Computed values

compound & system & method & remark & result \\
\hline
HfSiO$_{4}$ with an Ag$_{3}$Hf metal gate & - & r2SCAN with HSE06 band edges & a learned potential made the glass; doubtful & p-SBH 4.982 eV \\
KTbS$_{2}$(10$\bar{1}$4) covered by CuInTe$_{2}$(110) & - & r2SCAN+rVV10 & - & ideal work of separation 0.40 J m⁻²; shortest nearest-neighbour distance across the interface 2.29 Å; interface dipole 1.29 eV \\
In0.0625Al0.625Ga0.3125Sb/GaSb on GaSb(001) & - & HSE06 + SOC & - & electron barrier from In$_{0.0625}$Al$_{0.625}$Ga$_{0.3125}$Sb into GaSb -0.437 eV; hole barrier from In$_{0.0625}$Al$_{0.625}$Ga$_{0.3125}$Sb into GaSb -0.249 eV; calculated E$_{g}$(In$_{0.0625}$Al$_{0.625}$Ga$_{0.3125}$Sb) 1.276 eV; calculated E$_{g}$(GaSb) 0.589 eV \\
interfacial B occupying Al or Ga lattice sites in the Al$_{0.25}$Ga$_{0.75}$N/GaN(0001) heterostructure & 2.85 × 10¹⁴ atoms per square centimeter & r2SCAN & - & E(solute at interface) − E(solute in bulk GaN) -0.07 eV; E(solute at interface) − E(solute in bulk Al$_{0.25}$Ga$_{0.75}$N) 0.05 eV; partition energy E$_{part}$ (in Al$_{0.25}$Ga$_{0.75}$N − in GaN) -0.12 eV; change in the band offsets of Al$_{0.25}$Ga$_{0.75}$N relative to GaN -0.02 eV \\
Cu(001) on HfC(110) (rock salt structure) & - & r2SCAN+rVV10 & - & interlayer distance at the interface 1.89 Å \\
film of BaHBr(001) on Ba$_{2}$PCl(10$\bar{1}$4) & - & r2SCAN+rVV10 with HSE06 band edges & - & hole barrier from BaHBr into Ba$_{2}$PCl -1.60 eV; electron barrier from Ba$_{2}$PCl into BaHBr 0.66 eV \\
Sb/AlGaN$_{2}$(000$\bar{1}$) stack & - & r2SCAN & - & γ$_{int}$ 1.97 J m⁻² \\
interface between Ga(010) and NiSi$_{2}$(110) & - & r2SCAN+rVV10 & - & ideal work of separation 2.05 J m⁻²; interfacial work of adhesion (bounded above by 2γ of the metal) 2.05 J m⁻²; wetting angle 57 °; interlayer distance at the interface 2.14 Å \\
Al$_{2}$O$_{3}$ with a largely disordered LaTl metal gate & - & r2SCAN with HSE06 band edges & a learned potential made the glass; doubtful & p-SBH 5.275 eV \\
P63/mmc La(0001) on Cc Cu2SiS3(010) & - & r2SCAN+rVV10 with HSE06 band edges & this method failed a lab check: a barrier's change between two metals on one substrate & n-SBH 0.95 eV; p-SBH 1.56 eV \\
NdSe$_{2}$(100) covered by Rh(100) & - & r2SCAN+rVV10 & this method failed a lab check: work of separation & ideal work of separation 2.30 J m⁻² \\
Cmcm Sr2Ta2O7(010) on P-4m2 AlGaAs2(100) [zincblende (110)] & - & r2SCAN+rVV10 & - & ideal work of separation 1.18 J m⁻²; shortest nearest-neighbour distance across the interface 1.89 Å; interface dipole -1.91 eV \\